formula	case	functional	remark	result
a Si vacancy near the interface of SiO2 on Si(111)	0.7 Å into the Si from interface 2, at a site bonded to 1 O + 3 Si	DFT-HSE06	one site in one model; one charge is only metastable; a nearby site is lower; a lower state of another sort isn't counted; the defect moves or rebonds away from this site; this method missed its lab check; includes rebonding	optical (vertical) transition level ε$_{opt}$(+2→+1) above the valence band edge of Si 0.11 eV; ionic relaxation energy in charge state +1 after a vertical transition from charge state +2 0.84 eV; ΔQ = (Σ m$_{i}$ ΔR_i²)^½ between charge states +2 and +1 14.3 amu^½ Å
silicon vacancy close to the Si(001)/Si$_{3}$N$_{4}$ interface	2.5 Å into the Si from interface 1, at a site bonded to 4 Si	DFT-HSE06	one site in one model; includes a wider rearrangement of the stack; the carrier is trapped on other atoms nearby; its rebonding leaves an atom further out short of a bond; not converged with the cell's size; this method missed its lab check	optical (vertical) transition level ε$_{opt}$(+1→0) above the valence band edge of Si 0.77 eV; ionic relaxation energy in charge state 0 after a vertical transition from charge state +1 0.34 eV; ΔQ = (Σ m$_{i}$ ΔR_i²)^½ between charge states +1 and 0 2.8 amu^½ Å
interstitial Cl near the interface of HfO2/SiO2 on Si(001) (model 2)	1.7 Å into the amorphous SiO2 from interface 4, the lower (001) face of Si against SiO2, bonded to 1 Si at charge +1, bonded to 1 Hf + 1 Si at charge -1	DFT-HSE06	one site in one model; its rebonding leaves an atom further out short of a bond; its depth differs with its charge; this method missed its lab check; includes rebonding	optical (vertical) transition level ε$_{opt}$(0→-1) above the valence band edge of Si 1.17 eV; ionic relaxation energy in charge state -1 after a vertical transition from charge state 0 0.36 eV; ΔQ = (Σ m$_{i}$ ΔR_i²)^½ between charge states 0 and -1 33.4 amu^½ Å
interstitial H atom near the interface of a HfO$_{2}$ layer on Si(001)	0.2 Å into the Si from interface 1, the upper (001) face of Si against HfO2, bonded to 1 O at charge +1, bonded to 2 Hf at charge -1	DFT-HSE06	one site in one model; a metastable level; its rebonding leaves an atom further out short of a bond; its depth differs with its charge; this method missed its lab check; includes rebonding	optical (vertical) transition level ε$_{opt}$(0→-1) above the valence band edge of Si 0.71 eV; ionic relaxation energy in charge state -1 after a vertical transition from charge state 0 0.56 eV; ΔQ = (Σ m$_{i}$ ΔR_i²)^½ between charge states 0 and -1 9.5 amu^½ Å